DFT results

Q: What does r2SCAN+rVV10 give for a surface Ga atom (bonded to 5 O, and to O of the adsorbate; 1.8 Å below the adsorbate-free surface's top heavy atom) beside the adsorbed product of the step O-GaEt2* + H2O → O-GaEt(OH)* + C2H6 (earlier: GaEt3 binds at O-H and loses Et as C2H6) on (010)-oriented β-Ga2O3 with a hydroxylated surface (terminal OH: 5.8 × 10¹⁴ cm⁻², bridging OH: 5.8 × 10¹⁴ cm⁻²) (coverage = 0.73/nm2) (remark: the product may have lower forms)?
A: The shortest bond length Ga-O is 1.89 Å, the longest bond length Ga-O is 2.07 Å and the bond length Ga-O (to the adsorbate) is 2.09 Å.